First-principles data

| formula | system | theory | max. Al-C bond length (adsorbate) [Å] | longest C-C bond length in the adsorbate [Å] |
|---|---|---|---|---|
| Al(CH3CH(CH2)CH3)3 adsorbed on Al-terminated RuAl(100) precovered with 1.2 dmbd per nm² | 1.61 nm² cell, dmbd: 2,3-dimethylbutadiene | rev-vdW-DF2 | 2.00 | 1.54 |